First-principles data

monoclinic HfO2 [P21/c], Ca on Hf's site next to N on O's site, charge 0, spin 1/2, on the O site with 3 Hf at a mean 2.08 Å, about C1 symmetry, nucleus: O with 1 N at 1.37 Å, 2 Hf at 2.15 to 2.16 Å and 1 Ca at 2.37 Å, 1.37 Å from the atom with the most spin / hybrid DFT (HSE06) / oxygen-17 hyperfine interaction tensor eigenvalue closest to zero 12.3 MHz / ¹⁷O principal hyperfine coupling constant (middle by magnitude) 15.0 MHz / oxygen-17 hyperfine interaction tensor eigenvalue farthest from zero -81.9 MHz / core spin-polarisation contribution to A<sub>iso</sub>(¹⁷O) 25.3 MHz
alpha-alumina, Cl–Ga complex (Cl<sub>O</sub>–Ga<sub>Al</sub>), charge +2, spin 1/2, about C1 symmetry, nucleus: O with 3 Al at 1.86 to 2.01 Å, with the most spin / hybrid DFT (HSE06) / oxygen-17 hyperfine interaction tensor eigenvalue closest to zero 44.6 MHz / ¹⁷O principal hyperfine coupling constant (middle by magnitude) 45.0 MHz / oxygen-17 hyperfine interaction tensor eigenvalue farthest from zero -245 MHz / core spin-polarisation contribution to A<sub>iso</sub>(¹⁷O) 81.6 MHz
monoclinic zirconia, Sn at the Zr position, charge -1, spin 1/2, about C1 symmetry, nucleus: O with 3 Zr at 2.12 to 2.21 Å, 2.53 Å from the atom with the most spin / hybrid DFT (HSE06) (remark: this charge is never the stable one) / oxygen-17 hyperfine interaction tensor eigenvalue closest to zero -26.4 MHz / ¹⁷O principal hyperfine coupling constant (middle by magnitude) -26.5 MHz / oxygen-17 hyperfine interaction tensor eigenvalue farthest from zero -42.5 MHz / core spin-polarisation contribution to A<sub>iso</sub>(¹⁷O) 3.78 MHz